Calculated properties

When Rb2Al2Sb2O7 (P-3m1) is calculated with r²SCAN shifted to the HSE06 gap, the onset of direct absorption at 1 per μm is 4.82 eV, the calculated onset above band gap is 0.17 eV, the onset of direct absorption at 10 per μm is 4.91 eV, the direct absorption at 589 nm is 0.00 per μm and the efficiency of an ideal solar cell 0.5 μm thick by direct absorption is 0.0 %.
When Sc3Ir2Pd (P4/mmm, #123) is calculated with r2SCAN, the mean Bader charge (Sc) is 1.62 e, the mean Bader charge (Ir) is -1.75 e and the mean Bader charge (Pd) is -1.36 e.